Simulation summary

[r2SCAN+rVV10] double perovskite calcium orthotellurate: magnetization M = 0.00 μB per atom